With PBEsol, we obtain for Ni_3/H:Si(100)-(2×1), each dimer atom singly H-capped (minimum-energy geometry found, adsorbate–surface reaction allowed) (remark: the same calculation in r2SCAN+rVV10 missed its lab check; an atom lies within the surface; it reacts with the surface, and a lower structure may well be missing) a binding energy per atom relative to isolated adatoms (positive = bound) of -0.07 eV, an energy per atom above the bulk-metal reference of 0.45 eV and a per-atom atomisation energy of the adsorbed cluster into gas-phase atoms, leaving the clean slab of 5.00 eV.
Calculations on gaseous AlMe3(NH3) (name: amminetrimethylaluminium) with ωB97M-V without VV10//ωB97X-D3(BJ) (remark: not checked against measurements) yield a mean static electronic polarisability of 11.8 Å³.
With r²SCAN, we obtain for an O atom (bonded to 1 In and 3 Zn; 3.90 Å from the defect) at interstitial H (charge -1; as H on metal; nearest metals In at 1.8 Å, In at 2.0 Å, Zn at 3.0 Å, Zn at 3.0 Å and Zn at 3.2 Å) in amorphous oxide with a metal composition of In:Ga:Zn = 1:1:4 (remark: not checked against measurements; a learned potential made the glass; usually not the lowest form at this charge; includes a lasting rearrangement of the glass; without the cell's charged background, about 0.2 eV higher per unit of positive charge; with the core hole its sign may differ) a ΔEB(O 1s, initial state) with respect to the pristine-film O average of 0.05 eV and an initial-state contribution to the O 1s binding energy shift, referenced to the same atom with no defect present of 0.07 eV.
With rev-vdW-DF2, we obtain for the surface reaction Ti(CH₃CH(CH₂)CH₃)I3(ads) → TiI₃(ads) + CH₃CH(CH₂)CH₃(ads) on Al-terminated γ-TiAl(110) (remark: this method puts whole depositions too far uphill) a reaction energy at infinite separation of the adsorbed species of 0.04 eV.
With transition-state theory on ωB97M(2)//PBE0-D3(BJ), we obtain for the gas-phase reaction Mg(OMe)2 → MgH(OMe) + HCHO (remark: not checked against measurements; the saddle lies below the separated products) a log10(k∞/s⁻¹) at 200 °C of -3.7, a log10(k∞/s⁻¹) at 300 °C of -0.4 and a log10(k∞/s⁻¹) at 400 °C of 1.8.
Calculations on Cl-covered InP(110) at a coverage of 4.1 Cl atoms/nm², starting from the clean surface (surface area of 1.47 nm² per cell) with r²SCAN+rVV10 (remark: a rebuilt layer, which a real surface needn't reach) yield a mean Bader charge before the modification, lifted surface In bonded to 2 Cl of the added atoms of 0.87 e, a mean Bader charge of lifted surface In bonded to 2 Cl from the added atoms, after modification of 1.26 e, a ⟨d(In–P)⟩ before modification (unbroken back bonds, lifted surface In bound to 2 added Cl) of 2.509 Å and an avg. In–P backbond length, post-modification (intact bonds only, raised surface In with 2 added Cl attached) of 2.571 Å.
Calculations on the gas-phase reaction SiMe3F → SiMe3 + F with a collision-limit estimate on r²SCAN-D4//PBE0-D3(BJ) (remark: not checked against measurements) yield an upper bound on log10(k∞/s⁻¹) at 200 °C of -54.4, an upper bound on log10(k∞/s⁻¹) at 300 °C of -41.9 and an upper bound on log10(k∞/s⁻¹) at 400 °C of -33.1.
With harmonic transition-state theory on r²SCAN+rVV10//rev-vdW-DF2, we obtain for the reaction Ru(C2H5)Cp(CO)2* → Ru(C2H5)Cp(CO)* + CO* on Ru(0001) precovered with 1.3 (Cp) per nm² (1.59 nm² cell) (remark: the same calculation in rev-vdW-DF2 missed its lab check on clean surfaces' barriers; may be too fast, as any rise to the separated fragments isn't counted) a log10 of the forward rate coefficient in s⁻¹ at 200 °C of 12.1, a log10 of the forward rate coefficient in s⁻¹ at 300 °C of 12.2, a log10 of the forward rate coefficient in s⁻¹ at 400 °C of 12.3 and a log₁₀ of the reaction probability per gas-surface collision at 300 °C, without blocking by the layer of 0.0.
Calculations on the reaction Si(SiCl₃)Cl₂⁺(g) → Si(SiCl₃)Cl⁺(g) + Cl(g) with ωB97M-V//ωB97X-D3(BJ) (remark: not checked against measurements) yield a fragmentation energy at 0 K of 4.38 eV.
Calculations on the gas-phase dissociative ionization e⁻ + Bi(NMe2)3 → Bi(NMe2)2⁺ + NMe2 + 2 e⁻ with r²SCAN-D4//ωB97X-D3(BJ) (remark: not checked against measurements) yield a thermodynamic threshold energy at 0 K of 7.78 eV.
Calculations on dicarbonyl(cyclopentadienyl)(ethyl)ruthenium adsorbed on clean (111) surface of copper (A = 0.88 nm² per cell) with optB88-vdW//r²SCAN+rVV10 (remark: not checked against measurements) yield a molecular adsorption energy (negative if bound) of -0.81 eV.
With LAK on r²SCAN+rVV10 geometries, we obtain for 2H-phase WSe₂ (P63/mmc) with 3.12% V-for-W substitution (dopant concentration 5.0×10²⁰ cm⁻³) (layered bulk, neutral dopants in a periodic supercell, undoped r2SCAN+rVV10 lattice parameters, without SOC) (remark: the same calculation in HSE06 missed its lab check) a Drude optical mass parallel to c for the rigid valence bands of the undoped host with the same number of holes of 1.08 m_e and an optical mass m*_opt normal to c (undoped host, rigid bands, same hole concentration) of 0.754 m_e.